| Formula | Space group | Case | Theory | Remark | Result |
|---|---|---|---|---|---|
| clean α-Al$_{2}$O$_{3}$(0001) | - | surface Al atom (bonded to 3 O, and to Cl of the adsorbate; 0.6 Å above the adsorbate-free surface's top heavy atom; one of 2 alike) beside reacted SiH2Cl2 (split into SiH2 (on O) and 2 × Cl (on Al)), surface concentration Γ = 0.73 nm⁻² | r2SCAN on r2SCAN+rVV10 geometries | other products may be lower | Bader atomic charge q(Al) in the electronic ground state 2.47 e; Bader charge of Al with the core hole (hole charge included) 2.85 e; range of initial-state Al 2p3/2 core-level shifts among like atoms (max − min) 0.07 eV |
| Rh(cyclo[CH2CH2CHCHCH2CHCHCH])(EtCp) adsorbed on Rh(111) | - | - | r2SCAN+rVV10//rev-vdW-DF2 | the same calculation in rev-vdW-DF2 missed its lab check; the slab's lower magnetic state isn't used | ΔE$_{f}$ (vs. Rh(s), CH$_{4}$(g), H$_{2}$(g)) 13.41 eV |
| rhombohedral (R3m) InGaZnO$_{4}$ in which 6.25% of the Zn is replaced by Nb ([Nb] = 7.7×10²⁰ cm⁻³) | - | Ga and Zn ordered into separate layers, periodic impurities in the neutral charge state, lattice vectors from r2SCAN before doping, SOC off | TASK on r2SCAN geometries | not checked against measurements; dopant states pin the Fermi level, so the carrier count is an estimate | ΔE$_{V}$ on doping (host-core aligned) -0.086 eV; valence-band-edge spectral weight after doping 82 %; proportion of the VBM wavefunction residing on Nb 0.2 %; difference in valence band edge energy between spin channels (minority minus majority) 0.003 eV; ΔE$_{CBM}$ (doped minus undoped, host cores aligned) -0.039 eV; spectral weight P$_{Km}$(k) of the conduction band edge state 99 % |
| InMe3 adsorbed on bare C54-TiSi2(001) | - | not dissociated, surface concentration 0.64E14 cm-2 | optB88-vdW | not checked against measurements; the thin slab distorts; the surface is metastable, as it has a lower form; at best metastable, as a reacted form is lower in r2SCAN+rVV10 | adsorption energy, negative when adsorption is favourable -1.64 eV |
| Rh adatom on free-standing h-BN monolayer containing a four-atom nanopore (one N and its three nearest neighbours) with O in place of its 6 rim atoms | - | - | HSE06+rVV10 on r2SCAN+rVV10 geometries | the same calculation in r2SCAN+rVV10 missed its lab check | E$_{sheet}$ + E$_{free}$ atom − E$_{sheet}$+atom at the most stable site 0.68 eV; transition-state energy for penetration relative to the free atom -0.30 eV; lowest-energy-site energy with respect to an adatom on the pristine monolayer 0.28 eV; E$_{TS}$ for penetration vs. adatom on the pristine sheet 0.66 eV |
| perovskite SrTiO3 with 1 Hf for Ti in 4 formula units | - | (001) film at -1% biaxial strain, space group P4 | r2SCAN+rVV10 | not checked against measurements; functionals give different space groups; for one orientation of the dopants | ECoN(Hf) 6; maximum deviation of hafnium from its ideal crystallographic position 0.02 Å; avg. bond distance for Ti 1.947 Å; minimum first-shell bond length R$_{min}$ of Ti 1.855 Å; ECoN(Ti) 5.8; maximum deviation of titanium from its ideal crystallographic position 0.13 Å |
| clean Mo(110) | - | Mo(CO)6 adsorbed on a full inhibitor layer of butanal (bound by butanal → C4H7O* + ½ H2; 5.9 per nm²), in-plane cell area 1.54 nm² | transition-state theory on optB88-vdW//r2SCAN+rVV10 | not checked against measurements; with estimated vibrations | Arrhenius E$_{des}$ for intact molecular desorption at 250 °C 0.49 eV; log10 of the molecular desorption rate constant in s⁻¹ at 150 °C 10.6; log10 of the molecular desorption rate constant in s⁻¹ at 250 °C 11.7; log10 of the molecular desorption rate constant in s⁻¹ at 350 °C 12.4 |
| gas-phase reaction CH3CH(CH3)OH → CH3CHCH2 + H2O | - | - | optB88-vdW//PBE0-D3(BJ) | not checked against measurements | reaction enthalpy at 298 K 53.6 kJ/mol |
| isolated neutral F–Nb diatomic system | - | lowest-lying state found, measured from the free-atom dissociation limit | scalar-relativistic MP2 | not checked against measurements | interaction energy at a separation of 0.3 Å 2895.6 eV; interaction energy at a separation of 0.35 Å 1966.7 eV; interaction energy at a separation of 0.4 Å 1387.6 eV; interaction energy at a separation of 0.45 Å 1011.5 eV; interaction energy at a separation of 0.5 Å 753.9 eV; interaction energy at a separation of 0.6 Å 423.7 eV |
| dissociation Al(C$_{2}$H$_{5}$)(acac)* → Al(C$_{2}$H$_{5}$)* + acac* on the Al/Rh-terminated RhAl(110) surface | - | acac: acetylacetonate | RPBE//rev-vdW-DF2 | this method puts whole depositions too far uphill | reaction energy for separately adsorbed reactants and products 0.57 eV |
| an extra Cu atom in organosilicate glass (SiCOH) with CH2 as a quarter of its bridges | - | charge 0, mean over cells | r2SCAN+rVV10 on r2SCAN geometries | not checked against measurements; the glass is a bond-switching model; a saddle is unconfirmed | barrier to diffuse 10 Å from its lowest-energy site 0.95 eV |
| diamond-cubic Ge | Fd-3m | Y on Ge's site, in its lowest form at each charge | DD-r2SCAN | - | ΔV$_{rel}$ (q = +1, E$_{F}$ = E$_{V}$) 14.7 Å3; relaxation volume in charge state +1 with the Fermi level at the conduction band minimum 22.5 Å3; dE_f/dε_∥ ((001) biaxial strain, tension positive, charge state +1, E$_{F}$ = E$_{VBM}$) -88 meV/%; strain derivative of the defect formation energy for uniaxial stress along [110] (tensile strain positive), charge state +1, E$_{F}$ at the VBM, minimum over defect orientations -109 meV/%; max ∂E$_{form}$/∂ε for [110] uniaxial stress, tension positive, maximum taken over orientations, charge state q = +1, ε$_{F}$ = VBM 23 meV/% |